r²SCAN gives Ga6 O9 Pt1 Si2 [No. 225] a formation enthalpy of -1.96 eV/atom.
HSE gives Au1 Na2 P1 [No. 63] a formation enthalpy of -0.51 eV/atom.
r²SCAN gives Na2BeSnS4 [I-42m] a formation enthalpy of -0.98 eV/atom.
r²SCAN gives Ca2 Li1 N1 S1 [No. 123] a formation enthalpy of -1.42 eV/atom.